Calculated properties

Task: estimate the DD-PBE0 on HSE06 geometries result for the C_Si-F_C associate in 4H-silicon carbide (4H polytype, charge 0, spin 1/2, on the hexagonal site of Si and the quasi-cubic site of C, about Cs symmetry, nucleus: Si with 4 C at 1.88 to 1.90 Å, 2.64 Å from the atom with the most spin, mean of 2 alike) (remark: the isotropic part lacks core polarization).
Answer: Si-29 contact hyperfine constant -59.4 MHz and ²⁹Si anisotropic HFCC A_aniso (A∥ = A_iso + 2A_aniso) -3.28 MHz